Computed values

Task: estimate the r²SCAN (VASP, on a learned potential's structure, cutoff ev: 450, mesh ang: 32, semicore: True) result for a (11-22) grain boundary in ruthenium doped interstitially with sulfur at position 2.
Answer: E_seg per defect 0.1 eV

Task: estimate the r2SCAN result for a (10-15) grain boundary in ruthenium doped interstitially with carbon at position 1.
Answer: E_seg per defect -1.53 eV, γGB 1.15 J m-2, GB expansion eGB 0.367 Å and specific grain boundary resistance 0.688 fΩ m²

Task: estimate the r²SCAN (our DFT code, on a learned potential's structure, mesh ang: 24) result for a Σ11(113) grain boundary in iridium with hydrogen occupying interstitial position 1.
Answer: E_seg per defect -0.37 eV and γGB 0.11 J m-2

Task: estimate the r²SCAN (our DFT code, on a learned potential's structure, grain ang: 15, mesh ang: 45, relaxed ang: 10) result for the Rh Σ13(320) GB with interstitial S (site 1), substitutional Si (expanded site) and substitutional P (compressed site).
Answer: E_seg per defect -1.17 eV and γGB -0.59 J m-2

Q: What does r²SCAN (our DFT code, on a learned potential's structure, mesh ang: 32) give for a Σ3(111) grain boundary in Cu with O for its tight atom, in a 7-fold cell?
A: The E_seg per defect is 0.22 eV and the γGB is 0.11 J m-2.

Task: estimate the LDA (VASP, on a learned potential's structure) result for the Mo Σ13(510) GB + S_i (site 1).
Answer: E_seg per defect -2.59 eV

Q: What does HSE06 (our DFT code, on a learned potential's structure, mesh ang: 32) give for a Σ5(210) grain boundary in Cu with S in hole 1?
A: The E_seg per defect is -1.09 eV and the γGB is -0.33 J m-2.

Q: What does r2SCAN give for a Σ27(115) grain boundary in Rh with P in hole 1?
A: The E_seg per defect is -1.77 eV and the GB expansion eGB is 0.677 Å.